compound & symmetry & case & theory & remark & result \\
\hline
amorphous Ga-Zn oxide (Ga:Zn = 2:1) & - & Ga atom (bonded to 5 O at 1.84 to 2.04 Å), defect-free, quenched sample 8 & r2SCAN with semicore states & such values missed their lab check; a learned potential made the glass; the sign means little, as η is near 1 & C_Q(⁷¹Ga) -12.1 MHz \\
a Ga vacancy near the interface of HfO2 on GaAs(110) & - & 5.0 Å into the GaAs from interface 2, the lower (110) face of GaAs against HfO2, at a site bonded to 4 As & HSE06 hybrid DFT & one site in one model; one charge is only metastable; the defect moves or rebonds away from this site; this method missed its lab check; includes rebonding & 1D configuration coordinate offset ΔQ, charge states +3/+1 30.1 amu^½ Å \\
Mo3Si & #223 & substitutional cobalt impurity at the silicon site & optB86b-vdW on r2SCAN geometries & - & local magnetic moment on Co 0.42 μ_B \\
mono-H-terminated Ge(111), one H per top-layer Ge & - & etch step (*Ge)SiBr3 + Br(g) → *Ge• + SiBr4(g) (Br• breaking the last Si-Ge back bond, from the Si side), surface area of 1.25 nm² per cell & HSE06-D3(BJ)//r2SCAN+rVV10 & this method missed its lab check on barriers; a barrierless path may exist; its electronic state is in doubt; semilocal DFT tends to lower or remove radicals' barriers; without the halogen atom's spin-orbit coupling & E_TS relative to the separated reactants 0.02 eV \\
gas-phase dissociative electron attachment e⁻ + ScCl3(OMe2) → ScCl2(OMe2) + Cl⁻ & - & - & CCSD(T)//ωB97X-D3(BJ) & not checked against measurements & thermochemical threshold E_th(0 K) 1.90 eV \\
hydroxyl-terminated α-Al2O3(0001) at a bridging OH coverage of 15.3 nm⁻² & - & In atom (in CH3In; bonded to C, and to 3 O of the surface) of the adsorbed product of the step O-H* + O-InMe2* → (O)2InMe* + CH4 (earlier: InMe3 binds at O-H and loses Me as CH4), adsorption density 0.73 nm⁻² & r2SCAN ΔSCF on r2SCAN+rVV10 geometries & its lab check passed, but had no case like this; its calibration, in a metal, may not carry over; the product may have lower forms & In 3d5/2 binding energy (referenced to the vacuum level of the adsorbate-free surface, calibrated to one measured line) 448.58 eV \\
diamond (C) & - & substitutional cobalt atom, charge 0, spin 1/2, about C2v symmetry, nucleus: C with 4 C at 1.52 to 1.55 Å, 3.91 Å from the atom with the most spin, mean of 2 alike & HSE06 hybrid DFT & - & ¹³C isotropic hyperfine parameter a_iso 23.8 MHz; dipolar part of the ¹³C hyperfine interaction, (A∥ − A_iso)/2 2.84 MHz; integrated spin magnetization in the atom's Voronoi volume 0.022 electrons; site-projected net spin of s character (PAW sphere) 0.004 electrons; integrated p spin density inside the atomic PAW sphere 0.013 electrons \\
amorphous In-Ga-O with In:Ga = 1:1 & - & O atom (bonded to 2 In and 1 Ga; 3.99 Å from the defect) at an O vacancy (charge +2; the missing O was bonded to 2 In and 2 Ga; nearest metals Ga at 2.0 Å, Ga at 2.1 Å, In at 2.4 Å, In at 2.5 Å and Ga at 3.2 Å) & r2SCAN meta-GGA & not checked against measurements; a learned potential made the glass; without the cell's charged background, about 0.2 eV higher per unit of positive charge; with the core hole its sign may differ & initial-state O 1s core-level binding energy shift relative to the O average in the defect-free film -0.05 eV; initial-state O 1s core-level binding energy shift relative to the same atom in the defect-free structure -0.01 eV \\
cation-codoped polar orthorhombic Hf0.5Zr0.5O2 containing Ba (3.12% of cation sites) and W (3.12% of cation sites) & - & all stresses relaxed to zero, one SQS model Hf15Zr15BaWO64, homogeneous (not domain-wall) switching with polar and spacer layers swapped & r2SCAN meta-GGA & the same calculation in r2SCAN+rVV10 missed its lab check; real films switch at far lower fields & intrinsic coercive field for forward switching, from the steepest slope of the energy path 8.3 MV/cm; E_c (intrinsic, max. path slope, backward) 7.6 MV/cm \\
cyclo[CH(O)CHCHCHCHCH] adsorbed on Ir(100) & - & - & RPBE//rev-vdW-DF2 & the same calculation in rev-vdW-DF2 missed its lab check & formation energy referenced to gas-phase H2O, CH4 and H2 7.50 eV \\
short-circuited Cu(111)/HfO2(001)/Cu(111) capacitor with a polar Pca2_1 film & - & single-domain slab with 8 cation planes, fcc copper strained to fit it, atomically abrupt interfaces, polarization measured from the cubic fluorite structure & r2SCAN+rVV10 & this method missed its lab check; the electrode is strained by up to 5.3%; includes any change in the interface's bonding & switching-induced shift of the electron injection barrier (P away from minus toward the electrode) -0.60 eV; effective screening length λ_eff -0.044 Å \\
gaseous GaH2(OH2) & - & name: aquadihydridogallium & binary-encounter-Bethe (BEB) theory on G0W0 levels//ωB97X-D3(BJ) & this method missed its lab check & maximum total electron-impact ionization cross section 7.11 Å² \\
single Sr atom on freestanding pristine monolayer 1T-SnS2 & - & - & RPBE on r2SCAN+rVV10 geometries & the same calculation in r2SCAN+rVV10 missed its lab check; may not be converged; at its deepest site an atom of Sn is displaced; a lower state that displaces an atom of the sheet isn't counted & E_b at the lowest-energy site, relative to the free atom (positive = bound) 3.32 eV \\
gallium-doped diamond (Fd-3m, 3.12% of C sites substituted, 5.5×10²¹ cm⁻³) & - & neutral dopant in a -43m configuration, repeated periodically, cell clamped at the dopant-free r2SCAN lattice & r2SCAN meta-GGA & not checked against measurements & average distance from Ga to its nearest neighbors 1.786 Å; deviation of the gallium position from the ideal site 0.00 Å; mean nearest-neighbour distance at the substitution site in the pristine host 1.541 Å \\
wurtzite-structure ZnO containing 16.7 at.% sodium and 16.7 at.% boron relative to total cations & - & zero stress, one Zn32Na8B8O48 SQS supercell, coherent switching path through the planar layered-hexagonal structure & r2SCAN+rVV10 & - & anion switching displacement relative to the cations (mean) 1.211 Å; average dynamical charge per anion along the switching path -2.05 e \\
charge-compensated Ca-doped tetragonal Hf0.75Zr0.25O2 (P42/nmc) with Ca on 3.12% of cation sites and vacancies on 1.56% of O sites & - & σ = 0, single SQS configuration, Hf23Zr8CaO63 & r2SCAN+rVV10 & - & effective coordination number of O 3.3; d_mean(O), bond length 2.143 Å \\
cubic Dy2O3 & - & substitutional rhodium impurity at the dysprosium site, 8a site, 6-fold coordinated by O, average neighbour distance 2.28 Å, at the chemical potentials giving the lowest formation energy, μ_Rh = 0 eV and μ_Dy = -6.89 eV referenced to the elements & r2SCAN with HSE06 band edges & an unsure finite-size correction; the guest's 4f shell is frozen; not checked against measurements & formation energy E_f of the defect with charge -4 for a Fermi level at the top of the valence band 19.56 eV \\
bromellite (BeO) & - & beryllium divacancy, energetically preferred configuration in each charge state & HSE06 hybrid DFT & not checked against measurements & lowest eigenvalue of the elastic dipole tensor in charge state -2, with the Fermi level at the VBM (positive for lattice expansion) 4.5 eV; elastic dipole P_mid (intermediate eigenvalue, positive for outward expansion of the crystal), charge -2, E_F = VBM 12.3 eV; highest elastic dipole principal value for the defect with charge -2, Fermi level at the top of the valence band (expansion positive) 13.7 eV \\
uncovered (110) face of tungsten & - & band of the antisymmetric W-C stretch of C bonded to O and three W (mixed with the symmetric W-O stretch of O bonded to C and two W; the higher in wavenumber of 2 such; one mode per cell) at the reacting site after the step Mo(CO)6 → Mo(CO)5* + CO*, in-plane cell area of 1.1 nm² & rev-vdW-DF2 & such values missed their lab check in r2SCAN+rVV10; the product may have lower forms & harmonic vibrational frequency 404 1/cm \\
amorphous SiO2 with 2.1 OSiMe3 and 2.1 OH per nm² & - & C atom (in CO; bonded to O, and to C and Si of the surface) of reacted CO (turned into C2H3O (with CH3 from the slab, on Si)), coverage 0.69 per nm² & r2SCAN on r2SCAN+rVV10 geometries & one small patch, and a learned potential made the glass; the surface is metastable, as it has a lower form; other products may be lower & Q_Bader of C (ground state) 0.39 e \\
β-Ga2O3 & - & substitutional calcium impurity at the gallium site neighboring a substitutional titanium impurity at the gallium site, charge +1, spin 1/2, on the Ga site with 6 O at a mean 2.00 Å and the Ga site with 6 O at a mean 2.00 Å, about C1 symmetry, nucleus: Ca with 6 O at 2.14 to 2.30 Å, part of the defect, 2.3 Å from the atom with the most spin & PBEsol on HSE06 geometries & - & integrated spin magnetization in the atom's Voronoi volume -0.003 electrons \\
short-circuited W(110)/Hf0.5Zr0.5O2(001)/W(110) capacitor with a polar Pca2_1 film & - & 8 cation planes thick, ordered alloy, bcc W strained to fit the film, abrupt single-domain model, polarization counted from cubic fluorite, with Ti in place of all the outermost cations at its top interface, at the top electrode & PBEsol with a finer k-mesh on r2SCAN+rVV10 geometries & the same calculation in r2SCAN+rVV10 missed its lab check; includes any change in the interface's bonding & switching-induced shift of the electron injection barrier (P away from minus toward the electrode) -0.33 eV \\
Mo in place of Ru at the RuAl(110) / TaN(0001) (WC-type, Ta-terminated) coincidence interface & - & areal solute density 1/1.51 nm⁻², commensurate 6:10 surface cells, θ = 24.7°, ε(TaN) = 1.6%, -0.5% & r2SCAN meta-GGA & this method missed its lab check; an idealized interface, with no sites tried inside the TaN; its electronic state is unsure; the host has moments that may be an artifact; the conductor would break within itself first & effect of solute on work of separation, per solute atom, Rice-Wang (positive = cohesion-enhancing, negative = embrittling), RuAl-side fracture surface carrying the solute -0.89 eV; solute-induced change in the work of separation per unit area, with the solute left on the RuAl fracture surface -0.09 J/m2 \\
TiBr4 adsorbed on Al-terminated γ-TiAl(110) precovered with 6.6 C2H5 per nm² & - & in-plane cell area 1.37 nm² & rev-vdW-DF2 & the surface itself rearranges; the program warned about an electronic state; may include a further rebuilding of the surface & largest Ti-Br bond length inside the adsorbate 2.35 Å \\